Calculated properties

Task: estimate the CCSD(T)//ωB97X-D3(BJ) result for the gas-phase dissociative electron attachment e⁻ + RuOCl3 → RuCl3⁻ + O (remark: not checked against measurements; a large triples correction).
Answer: reaction threshold energy from thermochemistry at 0 K 0.43 eV

Q: What does LAK with a full core hole on r2SCAN geometries give for an O atom (neighbours Ga at 1.78 Å (which has 4 O), In at 2.05 Å (5 O)) in a-In–Ga–Zn–O with cation ratio In:Ga:Zn = 4:2:3 (sample 4, generated by quenching, no defect introduced, smeared by 1 eV, energy axis anchored to the peak position measured for ZnO) (remark: not checked against measurements; a learned potential made the glass)?
A: The O K-edge XANES peak height (absolute cross section, peak 1 of 4) is 1.02 Mb, the oxygen K-edge photoabsorption cross section at peak 2 of 4 is 0.74 Mb, the σ_abs at the 3rd of 4 O K-edge peaks is 0.40 Mb and the oxygen K-edge X-ray absorption cross section at peak 4 of 4 is 0.42 Mb.

Task: estimate the RPBE//rev-vdW-DF2 result for Rh(CH2CHCH2)3* → Rh(CH2CHCH2)2* + CH2CHCH2* on Rh(111) precovered with 12.7 H atoms/nm² (supercell area of 1.57 nm²) (remark: any barrier to entering the layer is left out; DFT didn't follow the whole path).
Answer: transition-state energy referenced to the vapor-phase reactant 0.82 eV

Q: What does r2SCAN meta-GGA give for an O atom (bonded to 3 In; to 4 In without the defect; 2.55 Å from the defect) at interstitial H (charge +1; as a hydroxyl; nearest metals In at 2.5 Å, In at 2.6 Å, In at 2.7 Å, In at 2.9 Å and In at 3.1 Å) in a-In–Ga–Zn–O with cation ratio In:Ga:Zn = 10:1:1 (remark: not checked against measurements; a learned potential made the glass; includes a lasting rearrangement of the glass; without the cell's charged background, about 0.2 eV higher per unit of positive charge; with the core hole its sign may differ)?
A: The initial-state chemical shift of the O 1s binding energy from its mean in the defect-free film is -0.14 eV and the initial-state O 1s core-level binding energy shift relative to the same atom in the defect-free structure is -0.45 eV.

Q: What does DFT-LDA give for polar orthorhombic (Pca21) ZrO2 with Ta on 12.5% of the cation sites and compensating vacancies on 3.12% of the cation sites (stress-free, one quasi-random Zr27Ta4O64 cell, single domain, axis 1 the long one and 3 along the polarization as counted from fluorite) (remark: not checked against measurements)?
A: The e33 piezoelectric coefficient is -2.03 C m⁻², the e31 piezoelectric coefficient is -1.35 C m⁻², the e32 piezoelectric coefficient is -1.70 C m⁻², the e15 piezoelectric coefficient is -0.16 C m⁻² and the e24 piezoelectric coefficient is 0.88 C m⁻².

Task: estimate the RPBE//rev-vdW-DF2 result for the dissociation of adsorbed Al(CH3O)Cl2 into adsorbed AlCl2 and CH3O on the Al-terminated Al3Ta(110) surface.
Answer: transition-state energy relative to the adsorbed reactant 0.91 eV and transition-state energy referenced to the vapor-phase reactant -0.94 eV

Task: estimate the HSE06 ΔSCF on r2SCAN+rVV10 geometries result for an N atom (bonded to 2 C, and to Hf of the surface) of intact adsorbed imidazole on amorphous HfO2 with 6.7 OH per nm² (coverage 0.84 per nm²) (remark: not checked against measurements; one small patch, and a learned potential made the glass).
Answer: core-level N 1s binding-energy shift (relative to N bonded to 2 C in gaseous imidazole) -0.29 eV

Task: estimate the HSE06 hybrid DFT result for a v(N) center in β-Si3N4 (charge -2, spin 1/2, on the N site with 3 Si at a mean 1.74 Å, about Cs symmetry, nucleus: N with 3 Si at 1.71 to 1.82 Å, 3.79 Å from the atom with the most spin, mean of 2 alike).
Answer: ¹⁴N isotropic hyperfine coupling constant 37.8 MHz, nitrogen-14 anisotropic hyperfine parameter (A∥ − a)/2 1.63 MHz, CQ(¹⁴N) -2.21 MHz, η 0.12, atomic spin population (Voronoi partitioning) 0.053 electrons and PAW-sphere s spin population of the atom 0.012 electrons

Task: estimate the LAK + Boltzmann transport with a constant mean free path result for pyrite-type RhSe2 (space group Pa-3) (r2SCAN structure) (remark: the same calculation in r2SCAN missed its lab check).
Answer: ordinary Hall coefficient for ωcτ ≪ 1 at 295 K (RH < 0 for electrons) -2.38 ×10⁻¹⁰ m³/C

Q: What does r2SCAN-D4/SMD//B3LYP-D4 give for the aqueous cleavage of the Si-C bond of SiF3-CH3 (a cluster model of a low-k organosilicate) by HF (2 further explicit waters, etchant at 1 mol/L, associative path) (remark: this method missed its lab check)?
A: The effective activation Gibbs energy at 25 °C (maximum rise above the lowest preceding minimum, reactants included) is 122.7 kJ/mol and the log10 of the Eyring rate constant per bond (s⁻¹) at 25 °C and 1 M etchant is -8.7.

Task: estimate the rev-vdW-DF2 result for the B_Si defect at a site 2.1 Å beneath the Ru/Si-terminated (110) surface of CsCl-structured RuSi (remark: this method missed its lab check on pure metals).
Answer: energy change on replacing one silicon atom with boron drawn from gaseous BH3 less 3/2 H2, the removed atom going to solid silicon 0.51 eV and energy change on moving the impurity to this site from an equivalent site 4.2 Å below the surface -0.08 eV

Task: estimate the ωB97M-V/SMD//B3LYP-D4 with no outer waters result for InF(OH)(H2O)4⁺ (aq) (S = 0 state in an octahedral environment).
Answer: orbital energy of the HOMO -10.801 eV, LUMO energy level (E_LUMO, potentially a diffuse state) 0.037 eV, Gibbs energy of solvation in a continuum solvent -472.1 kJ/mol and dipole moment about the center of mass 17.66 D

Q: What does CCSD(T)//ωB97X-D3(BJ) give for gaseous MoCpH (name: (cyclopentadienyl)hydridomolybdenum) (remark: not checked against measurements; a ground state's spin is unsure)?
A: The first vertical ionization energy is 6.64 eV, the adiabatic ionization energy is 6.41 eV and the adiabatic electron affinity (EA_a) is 0.89 eV.

Task: estimate the ωB97M-V/C-PCM//B3LYP-D4 result for the aqueous cleavage of the Si-O bond of Si(OH)3-OH by HO2⁻ (keeping its O-O bond) (3 additional explicit water molecules, 1 M etchant, associative mechanism) (remark: this method missed its lab check; the change with temperature is unreliable).
Answer: log10 of the Eyring rate constant per bond (s⁻¹) at 80 °C and 1 M etchant 3.8

Task: estimate the HSE06 hybrid DFT result for a v(Al)-C(N) pair in AlN (charge -1, spin 1/2, about Cs symmetry, nucleus: N with 3 Al at 1.87 to 1.89 Å, with the most spin) (remark: this charge is never the stable one).
Answer: ¹⁴N A-tensor eigenvalue of smallest magnitude -5.95 MHz, ¹⁴N principal hyperfine coupling constant (middle by magnitude) -6.11 MHz, largest-magnitude principal value of the ¹⁴N hyperfine tensor 102 MHz and core contribution to A_iso(¹⁴N) -35.9 MHz

Task: estimate the RPBE//r2SCAN+rVV10 result for the reaction Cl* + H* → HCl(g) (recombinative desorption) at the two atoms of one dimer (Si-Cl and Si-H) on otherwise H-covered Si(001)-2×1, with one Ge atom just under the site (2.36 nm² cell) (remark: r2SCAN+rVV10 missed its lab check on barriers; no saddle was found).
Answer: activation energy Ea 2.49 eV

Q: What does ωB97M-V//ωB97X-D3(BJ) give for gaseous TiF(NMe2)⁻ (doublet, anion of: (dimethylamido)fluorotitanium)?
A: The Eel(quartet) − Eel(doublet) is 0.40 eV.

Q: What does harmonic transition-state theory on optB88-vdW//rev-vdW-DF2 give for the reaction CH2CHCH* + O* → CH2CHC* + OH* on the Ir(111) surface (remark: the same calculation in rev-vdW-DF2 missed its lab check on barriers)?
A: The 200 °C forward rate constant per site at unit coverages, log10(k/s⁻¹) is 0.0, the 300 °C forward rate constant per site at unit coverages, log10(k/s⁻¹) is 2.3, the 400 °C forward rate constant per site at unit coverages, log10(k/s⁻¹) is 4.0 and the common logarithm of the rate constant of the back reaction in s⁻¹ per site, at 300 °C and unit coverages is 3.1.

Q: What does RPBE//r2SCAN+rVV10 give for the reaction Hf* + 4 F* + 2 Hhfac(g) → Hf vacancy + HfF2(hfac)2(g) + 2 HF(g) at a top Hf atom (originally bonded to 6 F) on amorphous-phase HfF4 (1.39 nm² supercell) (remark: r2SCAN+rVV10 missed its lab check on which materials etch; one site of one small amorphous model)?
A: The net reaction energy per atom removed is 1.04 eV.

Q: What does r2SCAN on HSE06 geometries give for a v(O)-Al(Hf) pair in ordered Hf0.5Zr0.5O2 (space group Pc, #7) (polar orthorhombic phase, Hf and Zr in alternate (001) planes, charge 0, spin 1/2, on the O site with 2 Hf and 2 Zr at a mean 2.19 Å, about C1 symmetry, nucleus: Hf with 6 O at 2.03 to 2.21 Å, with the most spin) (remark: hardly checked against measurements for such a metal; the isotropic part lacks core polarization)?
A: The isotropic component of the ¹⁷⁷Hf hyperfine tensor is 126 MHz and the axial part (A∥ − A_iso)/2 of the ¹⁷⁷Hf hyperfine tensor is 9.61 MHz.

Task: estimate the r2SCAN+rVV10 result for a surface Si atom (bonded to 3 Si, and to N of the adsorbate; 0.4 Å below the adsorbate-free surface's top heavy atom) beside intact adsorbed aniline on bare Si(100) p(2×2) surface with tilted dimers (surface coverage 0.85 nm⁻²).
Answer: shortest Si–Si bond length 2.35 Å, maximum bond distance r_max(Si–Si) 2.40 Å and distance from surface Si to the bonded N atom of the adsorbate 2.08 Å

Task: estimate the HSE06 on r2SCAN geometries result for an O atom (bonded to 1 In, 1 Ga and 1 Zn; 2.91 Å from the defect) at an O vacancy holding one H (charge -1; as H on metal; the missing O was bonded to 2 In and 1 Ga; nearest metals Ga at 1.6 Å, In at 2.1 Å, In at 2.7 Å, Ga at 3.5 Å and Ga at 3.6 Å) in a-InGaZnO4 cooled at a rate of 270 × 10¹² K/s (remark: such values missed their lab check; a learned potential made the glass; it may ionize in a larger cell; metals trap two of the electrons, and in HSE06 such forms are almost never as stable as charge +1).
Answer: ¹⁷O NMR quadrupolar coupling parameter C_Q 5.17 MHz

Q: What does PBE0-D3(BJ) give for the gas-phase reaction InMe2(hfac) → InMe2 + hfac (hfac: hexafluoroacetylacetonato) (remark: not checked against measurements)?
A: The reaction enthalpy for bond cleavage at 298 K is 420.6 kJ/mol and the entropy change of the reaction at 298 K and 1 bar is 203 J/(mol K).

Q: What does r2SCAN + Boltzmann transport with a constant mean free path give for Al2Zn2Ca (space group I4/mmm, #139) (relaxed using the r2SCAN functional) (remark: not checked against measurements)?
A: The [ρ(B) − ρ(0)]/ρ(0) (orbital, B ⊥ J, mean of three axes, Bλ = 100 T nm) is 1.2 %, the [ρ(B) − ρ(0)]/ρ(0) (orbital, B ⊥ J, mean of three axes, Bλ = 1000 T nm) is 33 %, the orbital Δρ/ρ (B ∥ I, three-axis average, Bℓ = 100 T nm) is 0.64 % and the orbital Δρ/ρ (B ∥ I, three-axis average, Bℓ = 1000 T nm) is 12 %.

Q: What does r2SCAN+rVV10//rev-vdW-DF2 give for MoO(H2O)(NH2) adsorbed on Mo/N-terminated β-Mo2N(001) (remark: the same calculation in rev-vdW-DF2 missed its lab check)?
A: The formation energy w.r.t. Mo(s) + NH3(g) + H2O(g) + H2(g) is -2.83 eV.

Task: estimate the PBE0-D3(BJ)//ωB97X-D3(BJ) result for the gas-phase dissociative ionization e⁻ + ZrCl4(C2H4) → ZrCl4⁺ + C2H4 + 2 e⁻ (remark: not checked against measurements).
Answer: reaction threshold energy from thermochemistry at 0 K 11.33 eV

Q: What does HSE06 at r2SCAN's lattice give for a F(O)-C(Si) pair in quartz (SiO2) (space group P3221, #154) (charge +1, C1 symmetry, local vibrational mode: the 2nd highest of 4) (remark: its lab check passed, but had no case like this)?
A: The wave number within the harmonic approximation is 1551 cm^-1.

Task: estimate the ωB97M-V/SMD//B3LYP-D4 result for the aqueous cleavage of the Hf-N bond of Hf(OH)3-NHHf(OH)3 (a cluster model of the oxidised surface of a nitride of Hf) by H2O2 (keeping its O-O bond) (3 further explicit waters, etchant at 1 mol/L, a path on which the metal first binds the new group) (remark: this method missed its lab check; no saddle was found, so a constrained structure stands in for it; includes the metal's uptake of water; the metal may hold too few waters; forms with a further bridge, which can be much lower, were left out).
Answer: electronic energy of the hafnium–nitrogen bond cleavage transition state (TS3) referenced to the infinitely separated reactants -184.6 kJ/mol

Q: What does r2SCAN ΔSCF on r2SCAN+rVV10 geometries give for an O atom (bonded to Si and Ti of the surface; one of 2 alike) of reacted O3 (split into 3 × O (on Si and Ti)) on bare C54-TiSi2(001) (coverage 0.64 per nm²) (remark: its lab check passed, but had no case like this; the thin slab distorts; the surface is metastable, as it has a lower form; other products may be lower)?
A: The BE(O 1s) relative to the Fermi edge with single-line experimental calibration is 530.22 eV.

Task: estimate the rev-vdW-DF2 result for Ru(CO) adsorbed on Ru(0001) already carrying 9.8 CO adsorbates per square nanometre (supercell area of 1.02 nm²) (remark: an adsorbed state may be short-lived).
Answer: shortest bond between an Ru atom of the adsorbate and an Ru atom of the surface 2.36 Å, shortest C–Ru bond length between adsorbate and surface 2.07 Å, Ru-C bond length of the adsorbed species 2.00 Å and C-O bond length of the adsorbed species 1.18 Å

Q: What does TASK on r2SCAN geometries give for the intrinsic stacking fault on (111) in InAs (space group F-43m) (under 3% compressive strain along the plane's normal, counting the work against that constant stress, repeated every 48 Å) (remark: not checked against measurements; a shift away from the gap comes only from the repetition)?
A: The calculated band-gap shrinkage is -0.018 eV, the ΔE_VBM (E_VBM minus that of the perfect crystal) is -0.004 eV and the conduction band offset relative to the perfect crystal (positive upward) is 0.013 eV.

Q: What does r2SCAN+rVV10 give for polar orthorhombic (Pca21) ZrO2 with B on 6.25% of the cation sites and compensating vacancies on 1.56% of the O sites (zero stress, one Zr30B2O63 special quasirandom structure (SQS))?
A: The volume per cation is 33.80 Å^3 and the mean polar off-site displacement of the anion sublattice from fluorite is 0.249 Å.